DFT results

formula; case; functional; remark; P_min (q = -1, E_F at VBM), lowest principal value of the elastic dipole tensor P_ij (P > 0 for expansion) [eV]; middle eigenvalue of the elastic dipole tensor, charge state -1, E_F at the valence band maximum (positive for lattice expansion) [eV]; largest principal elastic dipole component, q = -1, Fermi level referenced to and set at the VBM (positive sign for lattice dilation) [eV]
monoclinic HfO2; complex formed by a sulfur atom occupying an oxygen lattice site and copper in an interstitial position (S_O–Cu_i), charge-state-specific ground-state geometry; DFT-HSE06; not checked against measurements; 14.0; 23.7; 36.3